HSE06 predicts that GaAl3P2As2 [Pmm2] (at 4.5 GPa) has a volume of 20.6 Å³/atom.